Computed values

Calculations on S-covered Cu(110) at a coverage of 2.8 S atoms/nm², starting from the clean surface (0.72 nm² supercell) with RPBE//r²SCAN+rVV10 (remark: r2SCAN+rVV10 missed its lab check on level shifts) yield a Φ of 4.68 eV and a ΔΦ relative to the unmodified surface of 0.39 eV.
With rev-vdW-DF2, we obtain for adsorbed CH$_{3}$ on the Al/Ni-terminated (110) surface of NiAl (supercell area of 0.94 nm²) a work function for an areal density of 9.6 adsorbates per nm² of 4.11 eV, a layer-averaged Bader charge of the adsorbates at a surface density of 9.6 nm⁻² of -0.58 e, a work function for an areal density of 10.7 adsorbates per nm² of 4.25 eV and a layer-averaged Bader charge of the adsorbates at a surface density of 10.7 nm⁻² of -0.58 e.
Calculations on a free-standing 0.77 nm thick (100) film of Ir (space group Fm-3m) (4 atomic layers, with 6.7 O atoms/nm² adsorbed in an ordered layer on the top face) with r2SCAN meta-GGA (remark: this method missed its lab check on elements' work functions) yield a work function Φ averaged over both faces of 5.98 eV.
Calculations on SiH-covered Ru(0001) (supercell area of 1.02 nm²) with rev-vdW-DF2 yield a work function for an areal density of 1.0 adsorbates per nm² of 5.19 eV, a layer-averaged Bader charge of the adsorbates at a surface density of 1.0 nm⁻² of 0.44 e, a work function for an areal density of 5.9 adsorbates per nm² of 4.61 eV, a layer-averaged Bader charge of the adsorbates at a surface density of 5.9 nm⁻² of 0.46 e, a work function for an areal density of 7.9 adsorbates per nm² of 4.42 eV and a layer-averaged Bader charge of the adsorbates at a surface density of 7.9 nm⁻² of 0.48 e.
With r²SCAN+rVV10, we obtain for pseudomorphic Nb/ML-WS$_{2}$, where ML denotes a single layer of WS$_{2}$ (2 monolayers) a Φ of 4.20 eV, a shortest distance between the first layer and substrate S atoms of 2.51 Å, an average Bader charge of the first-layer atoms of 0.56 e, a surface-layer spin moment per atom, magnitude, from Hirshfeld analysis of 0.48 Bohr magnetons and a first moment of the top layer's d-projected DOS relative to E$_{F}$ of 0.85 eV.
With RPBE on rescaled r²SCAN geometries, we obtain for an isolated 0.84 nm thick (10$\bar{1}$0) slab of MoP (space group #187) (thickness: 6 atomic layers, surfaces: nonequivalent, top termination: P) (remark: this method missed its lab check on elements' work functions) a work function Φ averaged over both faces of 4.57 eV.
With rev-vdW-DF2, we obtain for NH adlayer on the Al-terminated θ-CuAl$_{2}$(001) surface (supercell area of 1.46 nm²) (remark: the surface itself rearranges) a work function for an areal density of 10.9 adsorbates per nm² of 2.45 eV, a layer-averaged Bader charge of the adsorbates at a surface density of 10.9 nm⁻² of -1.61 e, a work function for an areal density of 11.6 adsorbates per nm² of 2.52 eV, a layer-averaged Bader charge of the adsorbates at a surface density of 11.6 nm⁻² of -1.60 e, a work function for an areal density of 13.0 adsorbates per nm² of 2.74 eV and a layer-averaged Bader charge of the adsorbates at a surface density of 13.0 nm⁻² of -1.58 e.
Calculations on H-covered Al(111) at a coverage of 7.3 H atoms/nm², starting from the clean surface (0.83 nm² supercell) with rev-vdW-DF2//r²SCAN+rVV10 (remark: a rebuilt layer, which a real surface needn't reach; r2SCAN+rVV10 missed its lab check on level shifts) yield a Φ of 4.36 eV and a ΔΦ relative to the unmodified surface of 0.12 eV.
With r²SCAN+rVV10, we obtain for initially unpassivated TiN(100) with chlorine adsorbed to an areal density of 11.2 atoms/nm² (0.71 nm² supercell) (remark: a rebuilt layer, which a real surface needn't reach) a Φ of 6.14 eV and a ΔΦ relative to the unmodified surface of 3.33 eV.
With r²SCAN+rVV10, we obtain for one Ru atom on free-standing pristine monolayer 1T-TiS2 (where it lands, in a periodic sheet of 48 atoms) an adatom-side work function of 5.50 eV.
Calculations on NH$_{2}$-covered Mo(321) (supercell area of 1.11 nm²) with rev-vdW-DF2 yield a work function for an areal density of 0.9 adsorbates per nm² of 4.12 eV, a layer-averaged Bader charge of the adsorbates at a surface density of 0.9 nm⁻² of -0.51 e, a work function for an areal density of 3.6 adsorbates per nm² of 3.18 eV, a layer-averaged Bader charge of the adsorbates at a surface density of 3.6 nm⁻² of -0.51 e, a work function for an areal density of 5.4 adsorbates per nm² of 2.84 eV and a layer-averaged Bader charge of the adsorbates at a surface density of 5.4 nm⁻² of -0.50 e.
With r2SCAN meta-GGA, we obtain for a free-standing 1.84 nm thick (010) film of NiSi (space group Pnma) (11 atomic layers) (remark: this method missed its lab check on elements' work functions) a work function Φ of 4.86 eV.
With rev-vdW-DF2, we obtain for an adlayer of CH on Si-terminated C49-TiSi2(021) (axes a < c < b) (1.36 nm² cell) a work function for an areal density of 0.7 adsorbates per nm² of 4.78 eV, a layer-averaged Bader charge of the adsorbates at a surface density of 0.7 nm⁻² of -1.81 e, a work function for an areal density of 2.2 adsorbates per nm² of 4.46 eV, a layer-averaged Bader charge of the adsorbates at a surface density of 2.2 nm⁻² of -1.81 e, a work function for an areal density of 3.7 adsorbates per nm² of 4.11 eV and a layer-averaged Bader charge of the adsorbates at a surface density of 3.7 nm⁻² of -1.81 e.
Calculations on an inhibitor layer of acetic acid (bound by AcOH → C2H3O2* + ½ H2) on clean Pt(111) (lateral cell area 1.67 nm², 0.6 molecules per square nanometre) with r²SCAN+rVV10 yield a Φ of 5.31 eV.
Calculations on a free-standing 3.99 nm thick (110) film of CoAl (space group Pm-3m) (20 atomic layers) with r²SCAN on rescaled PBEsol geometries (remark: this method missed its lab check on elements' work functions) yield a work function Φ of 4.93 eV.
With rev-vdW-DF2, we obtain for atomic nitrogen overlayer on the nickel (111) surface (supercell area of 0.85 nm²) a work function for an areal density of 18.9 adsorbates per nm² of 7.74 eV and a layer-averaged Bader charge of the adsorbates at a surface density of 18.9 nm⁻² of -0.50 e.